{"compound": "monoclinic HfO2", "space_group": "P21/c", "system": "Rh on Hf's site, net spin 3 μB at charge +2 and 2 μB at charge +1", "method": "HSE06", "remark": "the same atoms are lower as another defect; the spin is unsure; the host also self-traps holes; such barriers missed their lab check, and real ones can be far lower", "classical hole-capture energy barrier from the crossing of the configuration-coordinate curves, initial charge +1 [eV]": 0.12}